InN₄PZn₂ (No. 82) was studied in r2SCAN+rVV10, where its net magnetization equals 0.00 μ_B/atom. Within derived from AMSET without the carriers' screening of phonons (r2SCAN's bands fitted to HSE06's, with spin-orbit coupling), and from the phonons' Boltzmann equation (r2SCAN), Cd₅OS₄ (No. 119) is found to have a dimensionless figure of merit at 900 K, optimised over electron concentration, with the phonon thermal conductivity scaled from 300 K of 0.192. CaPtSi₃ (No. 107) was studied in GGA-PBEsol, where its mass per unit volume equals 6.11 g/cc, its decomposition energy ΔE_d (compound minus competing phases) equals -33 meV atom⁻¹ and its electronic density of states at the Fermi level N(E_F) equals 0.28 per eV per atom. CoGa₃Nb₂ (No. 194) was studied in r²SCAN, where its largest local moment equals 1.26 μB, its μ_0M_s equals 0.00 T, its spin polarization ratio at the Fermi energy (absolute value) equals 0.00 % and its E(lowest non-FM order) − E(FM) equals -18 meV per magnetic atom. Within HSE, CaMgNdO₆Ta (No. 7) (remark: 4f levels left out) is found to have a theoretical E_g^dir of 6.04 eV. Within r2SCAN+DMFT at 600 K with a fixed double counting, Fe₂Lu (No. 194) is found to have a DMFT luminous transmittance of a 10 nm thick metallic film of 23 %, an E_g from paramagnetic DMFT optics of 0.0 eV, a ratio of DMFT to DFT optical spectral weight up to 0.5 eV of 90 %, a DMFT-calculated linear absorption coefficient for 5000 nm light of 27.7 per μm, a DMFT reflectance at 5000 nm of 84 % and an α_sol (flat surface, DMFT) of 36.5 %. BaN (No. 12) was studied in anisotropic Eliashberg theory in r2SCAN, where its anisotropic Migdal–Eliashberg critical temperature T_c (r²SCAN, SOC-corrected where applicable) equals 1.3 K. ordered HgSe₀.₇₅S₀.₂₅ (No. 115) was studied in r2SCAN+rVV10, where its mass per unit volume equals 7.91 g/cc, its decomposition energy ΔE_d (compound minus competing phases) equals 32 meV atom⁻¹, its cohesive energy equals 1.99 eV/atom and its electronic density of states at the Fermi level N(E_F) equals 0.01 per eV per atom. AgInS₄Zn₂ (No. 82) (temperature: 900, bands: hse06, carriers: holes, doping: 19) was studied in r2SCAN's bands fitted to HSE06's (with spin-orbit coupling), where its SOC-included HSE06 gap of the input bands equals 2.10 eV. Within r2SCAN+rVV10, Cl₃NdY (No. 12) is found to have a modulus of elasticity in shear of 20 GPa and an E of 49 GPa. Ba3ZnO4 (R-3c) was studied in HSE, where its theoretical E_g^dir equals 3.54 eV. a (102̄)-oriented Bi₈CoPd₃ surface (No. 10) (no spin) was studied in r2SCAN+rVV10, where its WF equals 4.24 eV. NiTcSb2O6 (C2/c) was studied in r2SCAN+U, where its atomic volume equals 12.7 A^3/atom. Within G0W0@r2SCAN, with spin-orbit coupling where it matters, averaged at 300 K, over all directions, BMgO₃Rb (No. 198) is found to have a G₀W₀ mean hole effective mass m_h* of 5.68 mₑ. cubic K2SiH6 (Fm-3m) was studied in r2SCAN+rVV10, where its theoretical bandgap equals 2.48 eV. Within Boltzmann equation in r2SCAN, GeS₄Zn₂ (No. 82) (temperature: 300) is found to have an average lattice thermal conductivity at 300 K from the Boltzmann transport equation with r2SCAN of 11.05 W/mK, a r2SCAN BTE phonon thermal conductivity κ_ph in the direction of poorest heat conduction at 300 K of 10.38 W/mK, a κ_L,max/κ_L,min at 300 K (r2SCAN, BTE) of 1.10, a mean relative phonon linewidth at 300 K (BTE, r2SCAN) of 0.95 % and an off-diagonal fraction κ_OD/κ_L at 300 K (BTE, r2SCAN) of 0.65 %. Within HSE, geikielite (magnesium metatitanate) is found to have a total (electronic + ionic) dielectric constant of 18.1. As measured, MgTiO3 (R-3) has a static permittivity of 16. GeInSe₃ (No. 162) was studied in HSE, where its theoretical bandgap equals 1.52 eV. Within AMSET without the carriers' screening of phonons (r2SCAN's bands fitted to HSE06's, with spin-orbit coupling), Nb2Ni3Se8 (Pbam) is found to have a polar optical phonon (POP) fraction of intrinsic hole scattering at 300 K of 85 %, a best-to-worst-axis S²σ ratio at 300 K from AMSET, at the hole concentration that maximises the best-axis S²σ of 1.8, an AMSET best-axis power factor S²σ at optimal hole doping at 300 K of 41.3 μW/(cm K²), an electrical conductivity σ computed with AMSET for 10¹⁹ cm⁻³ hole doping at 300 K of 102 S/cm and a μ_p from AMSET at 300 K and 10¹⁹ holes/cm³ of 64 cm²/Vs. BaO₃Ta (No. 221) was studied in r2SCAN, from the optical spectrum, where its ω_p,intra equals 4.84 eV. Ba3TaSb3O (Pnma) was studied in strained cells' stresses (r2SCAN+rVV10), where its longitudinal modulus C_L as entered in AMSET equals 40 GPa. Within r²SCAN, LaO₆SbTi (No. 149) is found to have a theoretical bandgap of 3.47 eV. InNi₆Y₁₂ (No. 204) was studied in r²SCAN, where its mass per unit volume equals 5.53 g/cc, its decomposition energy ΔE_d (compound minus competing phases) equals -7 meV atom⁻¹, its cohesive energy equals 4.54 eV/atom and its electronic density of states at the Fermi level N(E_F) equals 0.89 per eV per atom. Within r²SCAN, HgMg₂Se₅Zn₂ (No. 119) is found to have a mass per unit volume of 5.06 g/cc, a decomposition energy ΔE_d (compound minus competing phases) of 18 meV atom⁻¹ and a cohesive energy of 2.91 eV/atom.